Simulation summary

At the r2SCAN level, Al on W's site paired with one W vacancy in Al5W [P6322] (remark: not checked against measurements; its lowest form is Al vacancy plus 2 × Al on W's site; uses lower magnetic states in which it wasn't relaxed) shows a saddle-point volume minus initial-state volume for a jump along c of 3.5 Å³, a harmonic TST attempt frequency (Vineyard) for hops along c of 870 THz and a modulus of the saddle-point imaginary phonon frequency for c-axis migration of 2.7 THz.